Computed values

When ZrC₂O₆ (C222) (under 1.5 GPa) is calculated with PBEsol, the calculated minimum direct band gap is 2.769 eV.